Computed values

Task: estimate the DFT (PBE) result for Li2OsFeN6 (R-3) (under an applied pressure of 16 GPa).
Answer: unit-cell parameter a 5.039 Å, unit-cell parameter c 11.88 Å, ρ 6.557 g cm⁻³, mean nearest-neighbour distance 1.856 Å, shortest Os nearest-neighbour distance 1.914 Å and longest Os bond length in the first coordination shell 1.914 Å